Calculated properties

Ga dangling bond (backed by three As) with Si in place of the Ga near the interface of Al2O3 on In0.5Ga0.5As(110), 0.8 Å into In₀.₅Ga₀.₅As from interface 2, the lower-side (110) In₀.₅Ga₀.₅As–Al₂O₃ interface / HISS (remark: one site in one model; the same calculation in HSE06 missed its lab check) / Et − Ev (+2/+1), In₀.₅Ga₀.₅As: 0.19 eV / Et − Ev (+1/0), In₀.₅Ga₀.₅As: 0.76 eV